Computed values

We ran r²SCAN+rVV10 on the ligand transfer O* + Hhfac → O-H* + hfac*, which hands hfac to a top Ga atom (originally bonded to 3 O) on β-Ga<sub>2</sub>O<sub>3</sub> (010), clean surface (1.37 nm² surface cell) (remark: the surface is metastable, as it has a lower form) and found that its bond distance of the new O–Ga bond in the final state is 1.89 Å and its bond distance of the new H–O bond in the final state is 0.97 Å.